Calculated properties

Ag<sub>3</sub>Cu<sub>4</sub> (space group I4/mmm), -3% (001) biaxial strain, out-of-plane dimension fixed by PBEsol → calculated E<sub>gap</sub> 0.0 eV
C<sub>5</sub>H<sub>4</sub>N<sub>2</sub>O<sub>3</sub>Te<sub>2</sub> (space group P-1), under an applied pressure of 2 GPa by rVV10 → average volume per atom 12 A^3/atom